Computed values

An In atom (bonded to 6 O; 3.70 Å from the defect) at interstitial H (charge +1; as a hydroxyl; nearest metals Ga at 2.3 Å, In at 2.5 Å, In at 2.8 Å, In at 3.1 Å and Zn at 3.2 Å) in non-crystalline InGaZnO₄ formed by cooling at 3 kelvin per picosecond was studied in r²SCAN (remark: such values missed their lab check, which had only other elements; a learned potential made the glass), where its indium-115 quadrupolar coupling C_Q equals 114 MHz and its η_Q equals 0.62.